First-principles data

1. isolated Cr⁰–Bi⁰ atom pair, minimum-energy electronic state among those found: scalar-relativistic r2SCAN energy separation of the two lowest-lying electronic configurations found at an internuclear distance of 0.3 Å 0.27 eV, energy separation of the two lowest-lying electronic configurations found at an internuclear distance of 0.35 Å 0.49 eV, energy separation of the two lowest-lying electronic configurations found at an internuclear distance of 0.8 Å 0.45 eV, energy separation of the two lowest-lying electronic configurations found at an internuclear distance of 0.9 Å 0.68 eV, energy separation of the two lowest-lying electronic configurations found at an internuclear distance of 1 Å 0.65 eV, energy separation of the two lowest-lying electronic configurations found at an internuclear distance of 1.1 Å 0.39 eV
2. isolated Ba⁰–Hg⁰ atom pair, minimum-energy electronic state among those found: scalar-relativistic r2SCAN energy separation of the two lowest-lying electronic configurations found at an internuclear distance of 2.2 Å 0.19 eV, energy separation of the two lowest-lying electronic configurations found at an internuclear distance of 2.4 Å 0.04 eV, energy separation of the two lowest-lying electronic configurations found at an internuclear distance of 2.6 Å 0.25 eV, energy separation of the two lowest-lying electronic configurations found at an internuclear distance of 2.8 Å 0.43 eV, energy separation of the two lowest-lying electronic configurations found at an internuclear distance of 3 Å 0.16 eV, energy separation of the two lowest-lying electronic configurations found at an internuclear distance of 3.25 Å 0.03 eV
3. isolated Si⁰–Nb⁰ atom pair, minimum-energy electronic state among those found: scalar-relativistic r2SCAN energy separation of the two lowest-lying electronic configurations found at an internuclear distance of 1.1 Å 0.45 eV, energy separation of the two lowest-lying electronic configurations found at an internuclear distance of 1.4 Å 0.33 eV, energy separation of the two lowest-lying electronic configurations found at an internuclear distance of 1.5 Å 0.05 eV, energy separation of the two lowest-lying electronic configurations found at an internuclear distance of 1.6 Å 0.36 eV, energy separation of the two lowest-lying electronic configurations found at an internuclear distance of 1.8 Å 0.83 eV, energy separation of the two lowest-lying electronic configurations found at an internuclear distance of 2 Å 0.69 eV
4. an isolated pair of neutral Zr and Cd atoms, lowest electronic state found: scalar-relativistic r2SCAN energy separation of the two lowest-lying electronic configurations found at an internuclear distance of 1.4 Å 0.33 eV, energy separation of the two lowest-lying electronic configurations found at an internuclear distance of 1.5 Å 0.03 eV, energy separation of the two lowest-lying electronic configurations found at an internuclear distance of 1.6 Å 0.25 eV, energy separation of the two lowest-lying electronic configurations found at an internuclear distance of 1.8 Å 0.49 eV, energy separation of the two lowest-lying electronic configurations found at an internuclear distance of 2 Å 0.52 eV, energy separation of the two lowest-lying electronic configurations found at an internuclear distance of 2.2 Å 0.54 eV
5. isolated Ni⁰–Rb⁰ atom pair, minimum-energy electronic state among those found: scalar-relativistic r2SCAN energy separation of the two lowest-lying electronic configurations found at an internuclear distance of 2 Å 0.51 eV, energy separation of the two lowest-lying electronic configurations found at an internuclear distance of 2.2 Å 0.09 eV
6. isolated Cu⁰–Rh⁰ atom pair, minimum-energy electronic state among those found: scalar-relativistic r2SCAN energy separation of the two lowest-lying electronic configurations found at an internuclear distance of 0.9 Å 0.68 eV, energy separation of the two lowest-lying electronic configurations found at an internuclear distance of 1 Å 0.86 eV, energy separation of the two lowest-lying electronic configurations found at an internuclear distance of 1.4 Å 0.70 eV, energy separation of the two lowest-lying electronic configurations found at an internuclear distance of 1.5 Å 0.32 eV, energy separation of the two lowest-lying electronic configurations found at an internuclear distance of 1.6 Å 0.04 eV, energy separation of the two lowest-lying electronic configurations found at an internuclear distance of 1.8 Å 0.13 eV
7. isolated Mn⁰–Tl⁰ atom pair, minimum-energy electronic state among those found: scalar-relativistic r2SCAN energy separation of the two lowest-lying electronic configurations found at an internuclear distance of 0.3 Å 0.12 eV, energy separation of the two lowest-lying electronic configurations found at an internuclear distance of 0.5 Å 0.58 eV, energy separation of the two lowest-lying electronic configurations found at an internuclear distance of 0.6 Å 0.77 eV, energy separation of the two lowest-lying electronic configurations found at an internuclear distance of 0.7 Å 0.78 eV, energy separation of the two lowest-lying electronic configurations found at an internuclear distance of 0.8 Å 0.86 eV, energy separation of the two lowest-lying electronic configurations found at an internuclear distance of 0.9 Å 0.71 eV
8. an isolated pair of neutral Ag and Hf atoms, lowest electronic state found: scalar-relativistic r2SCAN energy separation of the two lowest-lying electronic configurations found at an internuclear distance of 1.6 Å 0.01 eV, energy separation of the two lowest-lying electronic configurations found at an internuclear distance of 1.8 Å 0.10 eV, energy separation of the two lowest-lying electronic configurations found at an internuclear distance of 2 Å 0.01 eV, energy separation of the two lowest-lying electronic configurations found at an internuclear distance of 2.2 Å 0.01 eV, energy separation of the two lowest-lying electronic configurations found at an internuclear distance of 2.4 Å 0.02 eV
9. isolated Ne⁰–Na⁰ atom pair, minimum-energy electronic state among those found: scalar-relativistic r2SCAN energy separation of the two lowest-lying electronic configurations found at an internuclear distance of 0.7 Å 0.67 eV
10. isolated Zr⁰–Pt⁰ atom pair, minimum-energy electronic state among those found: scalar-relativistic r2SCAN energy separation of the two lowest-lying electronic configurations found at an internuclear distance of 0.35 Å 0.69 eV, energy separation of the two lowest-lying electronic configurations found at an internuclear distance of 0.4 Å 0.02 eV, energy separation of the two lowest-lying electronic configurations found at an internuclear distance of 0.45 Å 0.69 eV, energy separation of the two lowest-lying electronic configurations found at an internuclear distance of 0.5 Å 0.13 eV, energy separation of the two lowest-lying electronic configurations found at an internuclear distance of 0.6 Å 0.28 eV, energy separation of the two lowest-lying electronic configurations found at an internuclear distance of 0.7 Å 0.17 eV
11. isolated In⁰–Hf⁰ atom pair, minimum-energy electronic state among those found: scalar-relativistic r2SCAN energy separation of the two lowest-lying electronic configurations found at an internuclear distance of 0.9 Å 0.02 eV, energy separation of the two lowest-lying electronic configurations found at an internuclear distance of 1 Å 0.23 eV, energy separation of the two lowest-lying electronic configurations found at an internuclear distance of 1.1 Å 0.51 eV, energy separation of the two lowest-lying electronic configurations found at an internuclear distance of 1.2 Å 0.67 eV, energy separation of the two lowest-lying electronic configurations found at an internuclear distance of 1.3 Å 0.55 eV, energy separation of the two lowest-lying electronic configurations found at an internuclear distance of 1.4 Å 0.23 eV
12. isolated Rh⁰–Xe⁰ atom pair, minimum-energy electronic state among those found: scalar-relativistic r2SCAN energy separation of the two lowest-lying electronic configurations found at an internuclear distance of 0.35 Å 0.38 eV, energy separation of the two lowest-lying electronic configurations found at an internuclear distance of 0.4 Å 0.25 eV, energy separation of the two lowest-lying electronic configurations found at an internuclear distance of 0.45 Å 0.66 eV, energy separation of the two lowest-lying electronic configurations found at an internuclear distance of 0.6 Å 0.59 eV, energy separation of the two lowest-lying electronic configurations found at an internuclear distance of 0.7 Å 0.53 eV, energy separation of the two lowest-lying electronic configurations found at an internuclear distance of 0.8 Å 0.02 eV